Simulation summary

When a neutral Si vacancy in stishovite (SiO2) (space group P42/mnm) (24-atom cell) is calculated with LDA (remark: doubtful: the moment doesn't fit the electron count, so bands are partly filled on this k-mesh), the total spin magnetic moment of the cell is 2.959 Bohr magnetons and the largest local spin magnetic moment μ$_{spin}$ is 0.326 Bohr magnetons.

We ran MACE-MPA-0+D3(BJ) (machine-learned potential) on a V$_{\mathrm{Al}}^{×}$ center in orthorhombic InAlN$_{2}$ (space group #26) (pure-element reservoirs, 32-atom supercell) and found that its formation energy is 8.70 eV.

When the (110) surface of NaBS2 (space group P21/c) (8.5 Å film) is calculated with GGA-PBEsol, the surface energy σ is 0.33 J m-2.

When a (001) slab of orthorhombic MnP (11.7 Å thick layer) is calculated with rVV10, the N(E) within ~0.2 eV of E$_{F}$ is 0.581 states/eV per atom, the electron spin polarization in an energy window around E$_{F}$ is -33.94 % and the largest local spin magnetic moment μ$_{spin}$ is 2.241 Bohr magnetons.

We ran r²SCAN on a Te$_{\mathrm{Sb}}$ center in rhombohedral In$_{4}$PAs$_{2}$Sb (space group #160) (1 out of 4) and found that its unit-cell parameter a is 4.386 Å, its unit-cell parameter c is 42.84 Å, its ⟨d$_{NN}$⟩ (dopant site, 4-fold coordination) is 2.901 Å and its relative change in mean atomic volume is 1.047 %.

We ran PET-OMAD-S (machine-learned potential) on a (100) slab of orthorhombic Ti$_{2}$SeS (space group #44) (6.7 Å thick layer) and found that its surface energy σ is 1.52 J m-2.

As measured, bulk AlP (F-43m) has a band gap of 2.45 eV (300 K). When a (10$\bar{1}$0) slab of 2H-AlP (6.7 Å thick layer) is calculated with HSE06@PBE, the theoretical electronic band gap is 2.57 eV.

In the lab, Y2O3 (Ia-3) shows an electron affinity of 1.84 eV. When a (100) slab of B-type Y$_{2}$O$_{3}$ (11.3 Å thick layer) is calculated with r²SCAN, the E$_{vac}$ − E$_{CBM}$ is 1.30 eV.

When the (010) surface of GaAlN2 (space group Pmc21) (11.0 Å film) is calculated with r²SCAN, the E$_{vac}$ − E$_{CBM}$ is 3.47 eV.

When In4Al3GaP6As2 (space group Pm) is calculated with PW91, the theoretical electronic band gap is 0.38 eV.

When Sn4HfGe3N8 (space group Pm) is calculated with optB88-vdW, the atomic volume is 15.4 Å³/atom.

We ran GGA-PBE on monoclinic ScBS$_{2}$O (space group #9) and found that its ρ$_{calc}$ is 2.998 g/cc, its average nearest-neighbour interatomic distance is 1.709 Å, its unit-cell parameter a is 9.136 Å, its b-axis lattice constant is 5.153 Å, its unit-cell parameter c is 6.572 Å and its lattice parameter β (conventional cell) is 103.3 deg.

We ran PET-OMat-S (machine-learned potential) on monoclinic Ni$_{2}$GeSi (space group #11) and found that its atomic volume is 12.9 Å³/atom.

We ran AM05 on a V$_{\mathrm{Be}}^{×}$ center in tetragonal BeSO$_{4}$ (space group #82) (pure-element reservoirs, 30-atom supercell) (remark: doubtful: it includes the strain energy of another functional's geometry) and found that its formation energy is 9.27 eV.

When monoclinic Cd$_{2}$Zn$_{3}$Se$_{3}$Te$_{2}$ (space group #8) is calculated with GGA-PBEsol, the unit-cell parameter a is 7.315 Å, the b-axis lattice constant is 4.223 Å and the unit-cell parameter c is 17.57 Å.

When Bi substituting for Zr in cubic BaZrO3 (space group Pm-3m) (1 in 8) is calculated with SCAN (remark: doubtful), the total spin magnetic moment of the cell is 0.412 Bohr magnetons and the largest local spin magnetic moment μ$_{spin}$ is 0.095 Bohr magnetons.

We ran BLYP on the (10-10) surface of VNbC2 (space group R-3m) (5.3 Å film) and found that its theoretical electronic band gap is 0.00 eV.

We ran GGA-PBEsol on an Ag$_{\mathrm{Li}}$ center in tetragonal LiPt$_{3}$CdZn$_{3}$ (space group #115) (1 out of 4) and found that its N(E) within ~0.4 eV of E$_{F}$ is 0.336 states/eV per atom.

When tetragonal GeSi$_{2}$C$_{2}$Sn (space group #119) is calculated with MACE-MPA-0 (machine-learned potential) (remark: doubtful: it relaxed to a cell whose proportions differ from the given one's by over 8%; without LO-TO splitting), the highest phonon wavenumber at q = 0 (without LO–TO splitting) is 571 cm^-1.

When tetragonal Li$_{4}$WO$_{4}$ (space group #87) is calculated with GGA-PBE (remark: doubtful: it includes the strain energy of another functional's geometry), the ΔE$_{f}$ is -1.91 eV atom⁻¹.

We ran PET-OMAD-S (machine-learned potential) on an In$_{\mathrm{Sn}}$ center in rhombohedral SnSi$_{3}$Ge$_{4}$ (space group #160) (1 out of 4) and found that its substitution energy E$_{sub}$ is 0.29 eV.

We ran GGA-PBE on the (010) surface of Al2PAs (space group Cm) (4.0 Å film) and found that its average nearest-neighbour interatomic distance is 2.343 Å, its slab thickness between the outermost nuclei is 2.650 Å and its minimum atomic pair distance r$_{min}$ is 2.306 Å.

When a (100) slab of monoclinic AlGaO$_{3}$ (17.7 Å thick layer) is calculated with GGA-PBEsol, the ionisation energy is 7.11 eV.

We ran vdW-DF-cx on a Sn$_{\mathrm{Sb}}$ center in marcasite CrSb$_{2}$ (1 out of 16) (remark: not the ground state; doubtful: it includes the strain energy of another functional's geometry) and found that its substitution energy E$_{sub}$ is 0.22 eV.

We ran r²SCAN on an Ir$_{\mathrm{Ru}}$ center in monoclinic RuNiSi$_{2}$ (space group #4) (x_Ir = 25%) and found that its unit-cell parameter a is 4.556 Å, its b-axis lattice constant is 4.624 Å, its unit-cell parameter c is 4.570 Å, its ⟨d$_{NN}$⟩ (dopant site, 13-fold coordination) is 2.648 Å and its relative change in mean atomic volume is 0.325 %.

When bulk HfO2 (monoclinic, P21/c) is measured, the band gap is 5.7 eV. When a (100) slab of tetragonal HfO$_{2}$ (8.9 Å thick layer) is calculated with revPBE, the theoretical electronic band gap is 3.07 eV.

When a (100) slab of tetragonal LaSi$_{2}$NbO$_{8}$ (space group #119) (3.5 Å thick layer) is calculated with HSE06@PBE, the ionisation energy is 7.90 eV.

We ran GGA-PBEsol on a Cd$_{\mathrm{Bi}}$ center in Laves phase CsBi$_{2}$ (1 out of 16) (remark: doubtful) and found that its N(E) within ~0.4 eV of E$_{F}$ is 0.366 states/eV per atom.

When a Ga$_{\mathrm{Ge}}$ center (site 4 of 6) in trigonal SnGe$_{6}$Pb (space group #156) (1 out of 24) is calculated with LDA, the unit-cell parameter a is 4.138 Å, the unit-cell parameter c is 13.73 Å, the ⟨d$_{NN}$⟩ (dopant site, 4-fold coordination) is 2.497 Å and the relative change in mean atomic volume is -0.343 %.

We ran GGA-PBE on tetragonal CaFe$_{2}$P$_{2}$ (space group #139) and found that its N(E) within ~0.2 eV of E$_{F}$ is 0.412 states/eV per atom.

We ran GGA-PBE on a C$_{\mathrm{N}}$ center (site 3 of 4) in monoclinic Mg$_{2}$GeSiN$_{4}$ (space group #7) (1 out of 16) and found that its substitution energy E$_{sub}$ is 3.79 eV.

When the (001) surface of Zr2AlN3 (space group I4/mmm) (13.3 Å film) is calculated with revPBE (remark: doubtful: it includes the strain energy of another functional's geometry), the surface energy σ is 1.57 J m-2.